{"formula": "Au(HF2)F4", "sg": "C2, no. 5", "xc": "r²SCAN+rVV10", "conduction-band effective mass [m₀]": 4.50}